- CsIr4Al2As2 in P4/mmm: r2SCAN density 10.53 g/cm³, signed distance to the hull of all other phases (positive above) 124 meV per atom, E_coh 5.32 eV atom⁻¹, DOS at the Fermi level 0.43 per eV per atom